Simulation summary

Within SevenNet-l3i5 (machine-learned potential), Mg2Ge3O8 in C2/m is found to have a K_0 of 138 GPa.
MgPbSSe in P4/mmm (on the lattice of MgCdSSe) was studied in WC, where its lowest zone-centre optic mode frequency (negative when imaginary) equals 63.69 cm^-1.
YOs2Al2B in P4/mmm was studied in BLYP, where its ΔE_f equals -0.60 eV atom⁻¹.
NaBaCaAgBr6 in R3 was studied in PET-OMat-S (machine-learned potential), where its Hill-averaged shear modulus G_H equals 5.78 GPa, its aggregate Young's modulus Y (VRH) equals 15.82 GPa, its elastic stiffness c11 equals 28.44 GPa, its elastic stiffness c12 equals 17.20 GPa, its elastic stiffness c13 equals 15.76 GPa and its elastic stiffness c33 equals 26.04 GPa.
CdAlAsTe in R3m was studied in M08-HX, where its calculated bandgap energy equals 3.60 eV.
Within HSE06, Al2SnTe in I-42d is found to have a calculated direct gap E_g,dir of 1.769 eV.
Within LDA, BaIn2O4 in P2_1/m (remark: doubtful: it includes the strain energy of another functional's geometry) is found to have a ΔE_f of -2.23 eV atom⁻¹.
Within r²SCAN, MgAs2 in I4_122 is found to have a V/N of 24.1 Å^3/atom.
Within PBEsol, AuAlS2 in P2/c (+2.25% uniaxial strain along [001], other dimensions held) is found to have a lowest zone-centre optic mode frequency (negative when imaginary) of 46.75 cm^-1.
Within r²SCAN, Ba2SrCaSe4 in P2/m is found to have a cell parameter a of 7.805 Å, a unit-cell parameter b of 4.507 Å, a c-axis length of 7.829 Å, a density ρ of 4.591 g/cm^3, a nearest-neighbor distance averaged over all atoms of 3.136 Å and an angle β between the conventional lattice vectors a and c of 109.4 deg.
Within r²SCAN, Au2HgTe2 in Pmmn is found to have a V/N of 25.7 Å^3/atom.
In2Ga5Sb7 in I-4m2 was studied in PBEsol, where its Hill-averaged shear modulus G_H equals 26.22 GPa, its aggregate Young's modulus Y (VRH) equals 66.58 GPa, its elastic stiffness c11 equals 86.77 GPa, its elastic stiffness c12 equals 21.74 GPa, its elastic stiffness c13 equals 36.07 GPa and its elastic stiffness c33 equals 72.59 GPa.
CuSnSb in P3m1 was studied in HSEsol, where its V/N equals 22.5 Å^3/atom.
MoTiSiGe3 in C2 (-2.25% biaxial strain in the (010) plane) was studied in PET-MAD-S 1.6 (machine-learned potential) (remark: without LO-TO splitting), where its maximum zone-center phonon frequency (no LO-TO splitting) equals 379 cm^-1.
In3As2Sb in I-4m2 was studied in PET-OMAD-S (machine-learned potential), where its K_0 equals 48 GPa.
Within MACE-MPA-0 (machine-learned potential), BeZn4S4Te in R3m is found to have a ΔE_f of -0.71 eV atom⁻¹.